Computed values

PBEsol+D3 run on NaLiH2S2 [C2], As substituting for S, 1 in 8 (remark: doubtful: it includes the strain energy of another functional's geometry) finished: ΔE_sub = 3.13 eV